Computed values

CdTe, tellurium vacancy adjacent to a hydrogen interstitial, charge +1, atom: Cd with 3 Te at 2.76 Å, 3.5 Å from the defect by r2SCAN ΔSCF (remark: such values missed their lab check, which had only other elements) => EB(Cd 3d) − EB(Cd 3d, perfect crystal) 0.73 eV, initial-state contribution to the Cd 3d core-level shift relative to the perfect crystal 0.65 eV, final-state contribution to the Cd 3d core-level shift relative to the perfect crystal 0.08 eV